Computed values

magnesium sulfate (MgSO4) (Cmcm) by G0W0 with the Bethe-Salpeter equation (from r²SCAN) → calculated G0W0+BSE optical gap 8.68 eV, lowest direct excitonic transition energy from G₀W₀ and the Bethe–Salpeter equation 8.76 eV, calculated exciton binding energy included in the optical gap 1.01 eV
AgYTe2 (P3m1) by DFT-r2SCAN → net magnetization 0.00 Bohr magnetons per atom